DFT results

PBEsol run on In (111) surface (space group Im3̄m, No. 229), 5.5 Å thick film finished: work function = 4.19 eV [expt.: In (phase not stated): work function = 4.12 eV (polycrystal or average over low-index faces)]
PBE run on WReCo₂P₂ (tungsten rhenium cobalt phosphide) (space group Pmn2₁, No. 31), (100) facet, 3.8 Å thick film finished: work function = 4.93 eV
PBEsol run on ZrTiSe₄ (zirconium titanium selenide), ultrathin sheet finished: work function = 5.34 eV
PBE run on MoGeSi (110) surface (space group I4mm, No. 107), 11.6 Å thick film finished: work function = 4.20 eV
r2SCAN run on TiVGe2Si2 (space group C2), (100) surface, 8.3 Å film finished: work function = 4.31 eV
PBE run on fluorite-type CoSi₂ (110) surface (space group Fm3̄m, No. 225), 5.6 Å thick film finished: work function = 4.81 eV [expt.: CoSi2 (Fm-3m): work function = 4.4 eV]
vdW-DF-C09 run on hexagonal diamond Sn (0001) surface (space group P6₃/mmc, No. 194), 11.3 Å slab, dangling bonds saturated with H (remark: doubtful) finished: work function = 4.54 eV
PBE run on Zr₃Al intermetallic (space group Pm3̄m, No. 221), (111) facet, 10.1 Å thick film finished: work function = 4.09 eV